Calculated properties

Calculations on VWF<sub>6</sub> (R-3) with hybrid DFT (HSE06) yield a size of the largest magnetic moment inside any vanadium atomic sphere of 2.23 μ_B and a size of the largest magnetic moment inside any tungsten atomic sphere of 1.01 μ_B.
With hybrid DFT (HSE06), we obtain for CeAcSbO<sub>2</sub> (I4mm) a size of the largest magnetic moment inside any cerium atomic sphere of 0.85 μ_B.
With hybrid DFT (HSE06), we obtain for Pb<sub>2</sub>CrUO<sub>6</sub> (C2/m) a size of the largest magnetic moment inside any chromium atomic sphere of 2.47 μ_B and a size of the largest magnetic moment inside any uranium atomic sphere of 0.84 μ_B.
With hybrid DFT (HSE06), we obtain for BaCu4O4 (P4/nbm) a size of the largest magnetic moment inside any copper atomic sphere of 0.44 μ_B and a size of the largest magnetic moment inside any oxygen atomic sphere of 0.11 μ_B.
Calculations on BiCrO<sub>4</sub> (P2/c) with hybrid DFT (HSE06) yield a size of the largest magnetic moment inside any chromium atomic sphere of 1.53 μ_B.
With hybrid DFT (HSE06), we obtain for NaSrRu2O8 (I-4) a size of the largest magnetic moment inside any ruthenium atomic sphere of 0.76 μ_B and a size of the largest magnetic moment inside any oxygen atomic sphere of 0.15 μ_B.
With hybrid DFT (HSE06), we obtain for K6VBr8 (Fm-3m) a size of the largest magnetic moment inside any vanadium atomic sphere of 2.64 μ_B.
With hybrid DFT (HSE06), we obtain for K<sub>2</sub>PbCoCl<sub>6</sub> (P-1) a size of the largest magnetic moment inside any cobalt atomic sphere of 2.69 μ_B.
Calculations on Sr<sub>2</sub>FeAs<sub>2</sub>O<sub>6</sub> (C2/m) with hybrid DFT (HSE06) yield a size of the largest magnetic moment inside any iron atomic sphere of 3.44 μ_B.
With hybrid DFT (HSE06), we obtain for Rb<sub>2</sub>FeSnCl<sub>6</sub> (Immm) a size of the largest magnetic moment inside any iron atomic sphere of 3.58 μ_B.
Calculations on AuSe2O5 (C2/c) with hybrid DFT (HSE06) yield a size of the largest magnetic moment inside any gold atomic sphere of 0.49 μ_B.
With hybrid DFT (HSE06), we obtain for RbNaMoF<sub>6</sub> (P-31c) a size of the largest magnetic moment inside any molybdenum atomic sphere of 1.12 μ_B.